When Ni2SiO4 (Fd-3m, No. 227) is calculated with PBE, the lattice constant a is 8.137 Å. When Ni2SiO4 (Fd-3m) is measured, a = 8.044 Å (spinel, single crystal, single-crystal X-ray diffraction).
When SnSi3C2Ge2 (Pm) is calculated with PBEsol, the lattice constant a is 5.092 Å, the lattice parameter b is 3.569 Å, the unit cell dimension c is 7.246 Å and the β (conventional cell) is 90.80 °.
When the Sb_Te defect (site 2 of 2) in TeSe (C2, No. 5) (substituted fraction x = 1/18) is calculated with PBE, the lattice constant a is 13.49 Å, the lattice parameter b is 4.374 Å, the unit cell dimension c is 7.918 Å, the ⟨d⟩ from the doped site to its 2 NNs is 2.697 Å and the relative change in mean atomic volume is -0.812 %.
When a (001)-cut slab of magnesium sulfide (MgS) (thickness: approx. 10 Å) is calculated with PBEsol, the lattice constant a is 3.662 Å, the average nearest-neighbor distance is 2.547 Å and the thickness between the outermost atoms is 7.933 Å.